{"formula": "NaSrAlF6", "sg": "Pna21", "xc": "r²SCAN", "Al 3p orbital occupancy per atom": 0.5, "occupied Al 3p band center relative to the valence band maximum [eV]": -2.72, "F 2p orbital occupancy per atom": 5.7, "occupied F 2p band center relative to the valence band maximum [eV]": -1.40}
{"formula": "SrLaMnTaO₆", "sg": "Pc, #7", "xc": "r2SCAN+U", "La 5d orbital occupancy per atom": 1.2, "occupied La 5d band center relative to the valence band maximum [eV]": -3.93, "La 4f orbital occupancy per atom": 0.2, "occupied La 4f band center relative to the valence band maximum [eV]": -2.94, "Mn 3d orbital occupancy per atom": 5.2, "occupied Mn 3d band center relative to the valence band maximum [eV]": -2.27}
{"formula": "Pa₂PuO₇", "sg": "R-3m, #166", "xc": "r2SCAN shifted to the HSE06 gap", "zero-frequency electronic refractive index": 2.23, "electronic dielectric constant": 4.97, "refractive index n (λ = 589 nm)": 2.29, "optical anisotropy Δn in the long-wavelength limit": 0.064, "double refraction for 589 nm light": 0.069, "Abbe coefficient": 26}
{"formula": "La₂NbN₃", "sg": "C2/c, #15", "xc": "r²SCAN", "N(EF) [per eV per atom]": 0.19}
{"formula": "Sr₂Zn₅Ga", "sg": "Cmcm, #63", "xc": "r²SCAN", "remark": "metallic, and in good metals electrons carry most of the heat", "Pugh ratio (K/G)": 1.99, "vl [km s⁻¹]": 3.88, "shear wave velocity [km s⁻¹]": 2.13, "average speed of sound [km s⁻¹]": 2.37, "ΘD [K]": 254, "κL,min [W/(m·K)]": 0.58}
{"formula": "C₁₂H₁₂N₂O₆", "sg": "P-1, #2", "xc": "r2SCAN+rVV10", "mean C Bader volume [Å3]": 8.9, "mean H Bader volume [Å3]": 4.4, "mean O Bader volume [Å3]": 17.0, "mean N Bader volume [Å3]": 12.9}
{"formula": "cubic K2TeCl6", "sg": "Fm-3m", "xc": "HSE06", "calculated Eg^dir [eV]": 3.42, "calculated SOC-corrected band gap [eV]": 3.00, "calculated smallest direct gap including spin–orbit coupling (SOC) [eV]": 3.31}
{"formula": "Pb₂MgNpO₈", "sg": "Cmmm, #65", "xc": "r²SCAN", "net magnetization [μB/atom]": 0.00}